Calculations on a (010) slab of VW3 intermetallic [Cmmm] (4.4 Å film) with DFT-r2SCAN yield a density of states within about 0.2 eV of the Fermi level of 1.211 states/eV per atom.
Calculations on Sb substituting for Bi (site 6 of 6) in GaAlBi2 [P1] (1 in 12) with DFT-PBE yield a lattice constant a of 4.537 Å, a lattice constant b of 7.455 Å, a lattice constant c of 11.98 Å, a mean distance from the doped site to its 4 nearest neighbours of 2.724 Å and a change in volume per atom of -0.877 %.
Experiment gives SnBaO3 (Pm-3m) a = 4.117 Å (cubic) and a density of 7.24 g/cm³. Calculations on cubic SnBaO3 [Pm-3m] with DFT-r2SCAN yield a lattice constant a of 4.135 Å, a density of 7.139 g/cm³, a mean distance to the nearest neighbour of 2.239 Å and a mean distance from Ba to its 12 nearest neighbours of 2.924 Å.
Measurements on bulk Sb2Se3 (Pnma) find a band gap of 1.2 eV (300 K). Calculations on a sheet of rhombohedral Sb2Se3 [R-3m] (2 layers) with r2SCAN+rVV10 yield a computed band gap of 0.41 eV.
Calculations on the (010) surface of Pb3Se2Te [P21/m] (6.6 Å film) with DFT-HSE06 yield a computed band gap of 0.90 eV.
With r2SCAN+D3(BJ), we obtain for an atomically thin sheet of CdSnS2 (cadmium tin sulfide) [R3m] (1 layer) a cleavage energy of 0.32 J/m².
With DFT-r2SCAN, we obtain for the (100) surface of SnSi3 [C2/m] (9.9 Å film, hydrogen-capped) a computed smallest direct gap of 1.222 eV.
With DFT-PBE, we obtain for Cu2NF [P-4m2] a density of states within about 0.4 eV of the Fermi level of 0.376 states/eV per atom.
With DFT-PBEsol, we obtain for the (100) surface of TiNbO4 [I-4m2] (3.9 Å film) (remark: doubtful: it includes the strain energy of another functional's geometry) a surface energy of 0.61 J/m².
Calculations on a (100) slab of YNi2Si2 (yttrium nickel silicide) [I4/mmm] (7.9 Å film) with DFT-PBE (remark: doubtful: it includes the strain energy of another functional's geometry) yield a surface energy of 1.78 J/m².
Calculations on GaAl2N3 (gallium aluminum nitride) [Cmc21] with DFT-PBE yield a lattice constant a of 3.157 Å, a lattice constant b of 16.41 Å and a lattice constant c of 5.098 Å.
Calculations on an atomically thin sheet of SnCuO2 (tin copper oxide) [P4mm] (4 layers) with PBE+D3(BJ) yield a mean distance to the nearest neighbour of 2.022 Å, a height between the outermost atoms of 14.55 Å and a mean spacing of the layers of 4.334 Å.
Calculations on Fe substituting for Co (site 2 of 7) in Rh3Co7 [P3m1] (14.3% Fe) with DFT-PBEsol yield a density of states within about 0.4 eV of the Fermi level of 1.287 states/eV per atom, a spin polarisation near the Fermi level of -21.24 %, a net spin moment of the cell of 13.13 μB and a largest spin moment on one atom of 2.467 μB.
Calculations on MnTiSe3 (manganese titanium selenide) [R3m] with rev-vdW-DF2 (remark: not the ground state) yield a volume of 20.6 Å³ per atom.
With RPBE, we obtain for a sheet of YBi3O4Cl4 (remark: doubtful) an electron affinity of 3.81 eV.
Calculations on ordered SnGeTe1.5S1.5 [P21] with GLLB-SC yield an electron effective mass of 0.45 electron masses.
Calculations on a (110) slab of rock-salt BaTe (9.8 Å film) with DFT-PBEsol yield a surface energy of 0.55 J/m².
With DFT-PBEsol, we obtain for a neutral silicon-site vacancy (V_Si) in stishovite (SiO2) [P42/mnm] (24-atom cell, Si-rich) a formation energy of 14.16 eV.
Calculations on an atomically thin sheet of ordered In0.5Ga0.5S0.5Se0.5 [R3m] (1 layer) with HSE06@PBE yield a computed smallest direct gap of 2.794 eV.
With DFT-PBEsol, we obtain for a nitrogen-on-oxygen substitution (N_O) (site 1 of 3) in Ta2O5 (tantalum oxide) [Cmmm] (1 in 20) a substitution energy of 5.28 eV.
With DFT-r2SCAN, we obtain for TaNb4C4N [Amm2] (remark: doubtful: it includes the strain energy of another functional's geometry) a formation energy of -0.50 eV per atom.
Calculations on neutral silicon on the magnesium site (Si_Mg) in ordered Mg2Sn0.5Si0.5O4 [F-43m] (28-atom cell, from the pure elements) with SevenNet-0 (machine-learned potential) yield a formation energy of 3.67 eV.
With DFT-HSE06, we obtain for ordered InP0.5As0.5 [R3m] a computed band gap of 0.60 eV.
Calculations on ordered Pt5InAs0.5P0.5 [Pmmm] with DFT-PBEsol yield a density of states within about 0.4 eV of the Fermi level of 0.232 states/eV per atom.